Calculated properties

ZrSnS₃Se [Imm2], Ga substituting for Sn, 1/4 substitution by r2SCAN -> energy of substitution 0.3 eV
YScAgCu [P4mm], neutral Ag-on-Y antisite, 32 atoms per supercell by optB86b-vdW -> electronic density of states near the Fermi level (within about 0.4 eV) 0.815 states/eV per atom
TaPt₂SSe₅ [P3m1], Sb substituting for S, 1/4 substitution by HSE06+D3(BJ) -> electronic density of states near the Fermi level (within about 0.4 eV) 0.214 states/eV per atom
Pb₃S₂Se [Immm], (100) facet, t_film = 8.4 Å by r2SCAN -> ionisation energy 4.7 eV